Cs2AcLaSeS3 [Pm] | PBEsol | theoretical band gap Eg 2.30 eV